Calculated properties

The neutral V_Sb defect (site 2 of 2) in In3Sb2As (P21, No. 4) (pure-element reservoirs, 24-atom supercell) was studied in r2SCAN+SOC (remark: doubtful: it includes the strain energy of another functional's geometry), where its defect formation energy equals 2.58 eV.
The neutral O_i defect in ZrSi5N8 (I-4, No. 82) (pure-element reservoirs, 28-atom supercell) was studied in WC (remark: doubtful: it includes the strain energy of another functional's geometry), where its defect formation energy equals 0.03 eV.
Within DFT (PBE), the neutral V_Ba defect in BYNO (Fm-3m, No. 225) (pure-element reservoirs, 30-atom supercell) is found to have a defect formation energy of 8.11 eV.
Within DFT (PBEsol), the neutral V_Ge defect (site 1 of 8) in Ge4Si3 (R3m, No. 160) (Ge-rich environment, 42 atoms per supercell) (remark: doubtful) is found to have a defect formation energy of 2.56 eV.
Within DFT (PBE), the neutral V_Ti defect (site 3 of 3) in ordered Zr0.25Ti0.75Si (Pm, No. 6) (pure-element reservoirs, 32-atom supercell) (remark: doubtful: it includes the strain energy of another functional's geometry) is found to have a defect formation energy of 3.46 eV.
The neutral V_Si defect (site 5 of 8) in HfTiTa2Si8 (Pm, No. 6) (pure-element reservoirs, 24-atom supercell) was studied in PET-OMat-S (machine-learned potential), where its defect formation energy equals 0.32 eV.
The neutral V_Be defect in antifluorite diberyllium boride (Be-rich environment, 48 atoms per supercell) was studied in MS2 (remark: doubtful: it includes the strain energy of another functional's geometry), where its defect formation energy equals 2.60 eV.
Within DFT-LDA, the neutral O_i defect in TaMoSe4 (P-6m2, No. 187) (pure-element reservoirs, 24-atom supercell) (remark: doubtful: it includes the strain energy of another functional's geometry) is found to have a defect formation energy of -1.76 eV.
Within r2SCAN meta-GGA, the neutral V_As defect (next to 2 Ga and 2 In) in ordered In0.25Ga0.75As (Amm2, No. 38) (pure-element reservoirs, 32-atom supercell) is found to have a defect formation energy of 2.46 eV.
The neutral V_Cu defect in Cu2Mn2AsSb (P4mm, No. 99) (pure-element reservoirs, 24-atom supercell) was studied in SevenNet-l3i5 (machine-learned potential), where its defect formation energy equals 0.03 eV.
Within DFT (PBEsol), the neutral V_B defect in cristobalite-type boron arsenate (I-4, No. 82) (pure-element reservoirs, 30-atom supercell) is found to have a defect formation energy of 10.14 eV.
Within DFT (PBE), the neutral V_O defect (site 2 of 3) in BST50 (Imm2, No. 44) (pure-element reservoirs, 30-atom supercell) is found to have a defect formation energy of 5.39 eV.
A neutral Si vacancy (site 2 of 2) in 6R-CaSi2 (R-3m) (24-atom cell, Si-rich) was studied in r2SCAN meta-GGA, where its defect formation energy equals 2.52 eV.
Within DFT (PBE), the neutral C_i defect in cubic titanium monocarbide (Ti-rich environment, 32 atoms per supercell) (remark: doubtful: it includes the strain energy of another functional's geometry) is found to have a defect formation energy of 5.33 eV.
Within MACE-MPA-0 (machine-learned potential), the neutral V_Al defect (next to 6 Al, 1 Cu and 4 Ni) in PtNi2Cu2Al5 (P3m1, No. 156) (pure-element reservoirs, 30-atom supercell) is found to have a defect formation energy of 2.23 eV.
The neutral V_Pd defect (site 2 of 2) in Pd6ZnPb (P4/mmm, No. 123) (pure-element reservoirs, 32-atom supercell) was studied in PET-OMAD-S (machine-learned potential), where its defect formation energy equals 1.05 eV.
The neutral V_C defect (site 3 of 3) in Ti2Ta2C3 (R3m, No. 160) (pure-element reservoirs, 28-atom supercell) was studied in PET-OMat-S (machine-learned potential), where its defect formation energy equals 0.88 eV.
Within PET-OMat-S (machine-learned potential), the neutral V_Y defect in GdYSb2 (R-3m, No. 166) (pure-element reservoirs, 28-atom supercell) is found to have a defect formation energy of 4.67 eV.
A neutral Si-on-Ge antisite in Si2GeSn (P3m1) (36-atom cell, from the pure elements) was studied in DFT-LDA (remark: doubtful: it includes the strain energy of another functional's geometry), where its defect formation energy equals 0.17 eV.
The neutral V_S defect (site 3 of 4) in NbW3S8 (Pmm2, No. 25) (pure-element reservoirs, 24-atom supercell) was studied in r2SCAN+D3(BJ), where its defect formation energy equals 3.39 eV.
Within r2SCAN meta-GGA, a neutral Sc vacancy in LaScAl2O6 (Imm2) (40-atom cell, from the pure elements) is found to have a defect formation energy of 12.49 eV.
The neutral Ti_Sn defect (site 1 of 2) in Ti2Sn2S7Se (P3m1, No. 156) (pure-element reservoirs, 36-atom supercell) was studied in PBE+D3(BJ), where its defect formation energy equals -2.12 eV.
The neutral Al_Ru defect in RuNiAl2 (P4/mmm, No. 123) (pure-element reservoirs, 32-atom supercell) was studied in PET-OMat-S (machine-learned potential), where its defect formation energy equals 1.32 eV.
Within MACE-MPA-0 (machine-learned potential), a neutral Ni-on-Si antisite in Co3NiSi8 (Pm-3m) (24-atom cell, from the pure elements) is found to have a defect formation energy of 0.61 eV.
The neutral V_As defect (site 2 of 5) in GaAl5PAs5 (Pm, No. 6) (pure-element reservoirs, 24-atom supercell) was studied in PET-MAD-S 1.6 (machine-learned potential), where its defect formation energy equals 4.13 eV.
The neutral H_i defect in selenium (P3121, No. 152) (pure-element reservoirs, 27-atom supercell) was studied in DFT (PBEsol), where its defect formation energy equals 0.98 eV.
Within DFT-LDA, a neutral Se vacancy (site 1 of 6) in Hf4SSe6Te (Pm) (24-atom cell, from the pure elements) (remark: doubtful: it includes the strain energy of another functional's geometry) is found to have a defect formation energy of 4.02 eV.
Within DFT (PBE), the neutral Ge_Nb defect in niobium digermanide (P3212, No. 153) (Ge-rich environment, 27 atoms per supercell) is found to have a defect formation energy of 2.37 eV.
Within PET-OMAD-S (machine-learned potential), the neutral H_i defect in aluminum (Fm-3m, No. 225) (pure-element reservoirs, 27-atom supercell) is found to have a defect formation energy of 0.72 eV.
A neutral S interstitial in Sn2S3Se (Ima2) (24-atom cell, from the pure elements) was studied in r2SCAN+rVV10 (remark: doubtful: it includes the strain energy of another functional's geometry), where its defect formation energy equals 0.74 eV.
The neutral O_i defect in GeSb2Se4 (R3m, No. 160) (pure-element reservoirs, 28-atom supercell) was studied in rev-vdW-DF2, where its defect formation energy equals -0.72 eV.
Within MACE-MPA-0 (machine-learned potential), a neutral H interstitial in L12 Ag3In (Pm-3m) (32-atom cell, In-rich) is found to have a defect formation energy of 0.58 eV.